First-principles data

| formula | space group | case | functional | result |
|---|---|---|---|---|
| BaCoP₂O₇ | P1̄ | - | r²SCAN+U | E_above_hull 0.0 meV/atom; volumetric mass density 4.26 g/cm^3 |
| CsC8 | P6222 | (0001) surface, ending in half a plane of Cs over 8 C | r2SCAN | isotropic surface stress f (tensile positive) 0.6 N/m |